Computed values

Formula & Case & Method & Remark & Result \\
\hline
V_O with added N near the a-Al$_{2}$O$_{3}$/a-InGaZnO$_{4}$ interface & z = 2.0 Å into amorphous Al$_{2}$O$_{3}$, with z = 0 at interface 1 & r2SCAN meta-GGA & one site in one model; a lower state of another sort isn't counted; a lower structure may be missing; the defect moves or rebonds away from this site; includes a wider rearrangement of the stack; an unsure charge correction; not checked against measurements & energy change on passivation, atoms exchanged with N$_{2}$ molecules, Fermi level at midgap of amorphous InGaZnO$_{4}$ (negative if exothermic) 1.26 eV; passivation reaction energy with NH$_{3}$ as source and 3/2 H$_{2}$ as by-product, E$_{F}$ at mid-gap of amorphous InGaZnO$_{4}$ (negative if exothermic) 2.25 eV \\
oxygen-vacancy–nitrogen complex near the interface of a-Al$_{2}$O$_{3}$-capped β-Ga$_{2}$O$_{3}$($\bar{2}$01) & β-Ga$_{2}$O$_{3}$, 1.1 Å from interface 1 & HISS & one site in one model; not checked against measurements & passivation reaction energy (negative if exothermic) exchanging atoms with N2 molecules (Fermi level at mid-gap of β-Ga2O3) 0.79 eV; passivation reaction energy (negative if exothermic) from NH3, releasing 3/2 H2 (Fermi level at mid-gap of β-Ga2O3) 2.02 eV \\
O vacancy with added N near the interface of orthorhombic HfO$_{2}$(100) on amorphous SiO$_{2}$ & 0.3 Å from interface 1, on the orthorhombic HfO$_{2}$ side & HISS & one site in one model; the defect moves or rebonds away from this site; includes a wider rearrangement of the stack; not checked against measurements & defect passivation reaction energy, N$_{2}$ molecule chemical-potential reference, exothermic negative, E$_{F}$ at midgap of orthorhombic HfO$_{2}$ 0.89 eV; passivation reaction energy (negative if exothermic) from NH3, releasing 3/2 H2 (Fermi level at mid-gap of orthorhombic HfO2) 2.11 eV \\